DFT results

* PbAlF5 (space group P21/m): DFT-HSE06 computed minimum direct band gap 6.98 eV, computed fundamental gap including spin–orbit effects 6.51 eV